1. reaction 1/2 [RuCl4]2(g) + 2 [AlH(CH3)2]2(g) → Ru(s) + 4 Al(CH3)2Cl(g) + 2 H2(g): r2SCAN+rVV10//rev-vdW-DF2 (remark: this method missed its lab check, putting depositions too far uphill) electronic reaction energy ΔEr -4.67 eV, Gibbs reaction energy at 200 °C, all gases at 1 bar each -7.36 eV, Gibbs reaction energy at 300 °C, all gases at 1 bar each -7.88 eV, Gibbs reaction energy at 400 °C, all gases at 1 bar each -8.40 eV
2. reaction 1/2 [RhCl(CO)2]2(g) + 1/2 H2O(g) → Rh(s) + 1/2 CO2(g) + 3/2 CO(g) + HCl(g): rev-vdW-DF2 (remark: this method missed its lab check, putting depositions too far uphill) electronic reaction energy ΔEr 1.21 eV, Gibbs reaction energy at 200 °C, all gases at 1 bar each -0.22 eV, Gibbs reaction energy at 300 °C, all gases at 1 bar each -0.48 eV, Gibbs reaction energy at 400 °C, all gases at 1 bar each -0.74 eV
3. MoI4(g) + 4 SiH(CH3)3(g) → Mo(s) + 4 SiI(CH3)3(g) + 2 H2(g): r2SCAN+rVV10//rev-vdW-DF2 (remark: this method missed its lab check, putting depositions too far uphill) electronic reaction energy ΔEr -2.42 eV, Gibbs reaction energy at 200 °C, all gases at 1 bar each -2.76 eV, Gibbs reaction energy at 300 °C, all gases at 1 bar each -2.82 eV, Gibbs reaction energy at 400 °C, all gases at 1 bar each -2.89 eV